DFT results

Formula & Space group & Theory & Result \\
\hline
tetragonal Pd$_4$Pt$_5$Bi & I4/mmm & r²SCAN+rVV10 & ρ 16.97 g/cm^3; E$_{compound}$ − E$_{competing}$ phases 11 meV/atom; E$_{coh}$ 5.20 eV atom⁻¹; DOS at the Fermi level 0.96 per eV per atom \\
orthorhombic W$_2$Co$_5$Ni & Amm2 & r2SCAN meta-GGA & ρ 13.01 g/cm^3; E$_{coh}$ 5.47 eV atom⁻¹; DOS at the Fermi level 0.381 per eV per atom \\
rhombohedral Nd$_6$Mg$_{20}$In$_3$ & R$\bar{3}$m & r2SCAN meta-GGA & ρ 3.84 g/cm^3; E$_{compound}$ − E$_{competing}$ phases 37 meV/atom; DOS at the Fermi level 0.48 per eV per atom \\
maricite-type AgMnVO$_4$ & - & r²SCAN+U+rVV10 & ρ 5.34 g/cm^3; E$_{compound}$ − E$_{competing}$ phases 17 meV/atom \\
tetragonal NiGaSn & P4/nmm & r2SCAN meta-GGA & ρ 7.87 g/cm^3; E$_{compound}$ − E$_{competing}$ phases 94 meV/atom; E$_{coh}$ 3.77 eV atom⁻¹; DOS at the Fermi level 0.35 per eV per atom \\
hexagonal Zr$_3$Be$_5$Si & P$\bar{6}$m2 & r2SCAN meta-GGA & ρ 4.61 g/cm^3; E$_{compound}$ − E$_{competing}$ phases 46 meV/atom; E$_{coh}$ 4.93 eV atom⁻¹; DOS at the Fermi level 0.34 per eV per atom \\
HfTi2TaAu2N2 & P21/m & r2SCAN meta-GGA & ρ 12.65 g/cm^3; E$_{compound}$ − E$_{competing}$ phases 137 meV/atom; E$_{coh}$ 6.08 eV atom⁻¹; DOS at the Fermi level 0.52 per eV per atom \\
rhombohedral ScSb$_2$Te$_2$ & R$\bar{3}$m & r²SCAN+rVV10 & ρ 5.93 g/cm^3; E$_{compound}$ − E$_{competing}$ phases 57 meV/atom; E$_{coh}$ 3.65 eV atom⁻¹; DOS at the Fermi level 0.42 per eV per atom \\